Q: What does PET-MAD-S 1.6 (machine-learned potential) give for Lu₆ZnInC₂ (P4/mmm)?
A: The lowest zone-center optical phonon frequency (negative if imaginary) is 62.89 cm⁻¹.

Q: What does DFT (PBEsol) give for Mg₂CdZnO₄ (P4mm) (-0.8% uniaxial strain parallel to [110])?
A: The lowest zone-center optical phonon frequency (negative if imaginary) is 90.34 cm⁻¹.

Task: estimate the PET-OMAD-S (machine-learned potential) result for Ga₃AlN₃Sb (P3m1).
Answer: lowest zone-center optical phonon frequency (negative if imaginary) 24.97 cm⁻¹

Task: estimate the GFN1-xTB (tight binding) result for Al₆NAs₅ (P3m1).
Answer: lowest zone-center optical phonon frequency (negative if imaginary) 27.33 cm⁻¹

Task: estimate the MACE-MPA-0 (machine-learned potential) result for AuGaBi₂ (P4/mmm).
Answer: lowest zone-center optical phonon frequency (negative if imaginary) 11.98 cm⁻¹

Q: What does PET-OMat-S (machine-learned potential) give for a free-standing 2D crystal of Ge₂SSe (ε_biax = +1% in plane) (remark: doubtful: it relaxed to a cell whose proportions differ from the given one's by over 8%)?
A: The lowest zone-center optical phonon frequency (negative if imaginary) is 74.51 cm⁻¹.

Task: estimate the DFT (r2SCAN) result for hafnium ditelluride (HfTe₂) (Fd3̄m).
Answer: lowest zone-center optical phonon frequency (negative if imaginary) 49.47 cm⁻¹

Task: estimate the PET-MAD-S 1.6 (machine-learned potential) result for TiWAl₂ (P3m1).
Answer: lowest zone-center optical phonon frequency (negative if imaginary) -98.23 cm⁻¹

Q: What does r²SCAN+rVV10 give for Sr₂HfGeO₆ (Fm3̄m)?
A: The lowest zone-center optical phonon frequency (negative if imaginary) is -81.66 cm⁻¹.

Q: What does DFT (PBEsol) give for hafnium germanate (HfGeO₄) (Pmmn)?
A: The lowest zone-center optical phonon frequency (negative if imaginary) is -138.9 cm⁻¹.

Task: estimate the MACE-MPA-0 (machine-learned potential) result for MnFePt3Ni3 (P-4m2).
Answer: lowest zone-center optical phonon frequency (negative if imaginary) 90.43 cm⁻¹

Q: What does DFT (LDA) give for Ta₃Mo (P4/mmm) (-2.25% biaxial (001) strain at constant perpendicular cell length)?
A: The lowest zone-center optical phonon frequency (negative if imaginary) is 137.1 cm⁻¹.

Task: estimate the PET-OMat-S (machine-learned potential) result for hcp Co (P63/mmc) (+1.2% biaxial strain in the (0001) plane).
Answer: lowest zone-center optical phonon frequency (negative if imaginary) 150.8 cm⁻¹

Task: estimate the rSCAN result for α-GeTe (R3m).
Answer: lowest zone-center optical phonon frequency (negative if imaginary) 109.2 cm⁻¹

Q: What does MACE-MPA-0 (machine-learned potential) give for VMoN2 (P-6m2)?
A: The lowest zone-center optical phonon frequency (negative if imaginary) is 96.69 cm⁻¹.

Task: estimate the PBE+D3(BJ) result for Al2SeS (P-6m2).
Answer: lowest zone-center optical phonon frequency (negative if imaginary) 25.53 cm⁻¹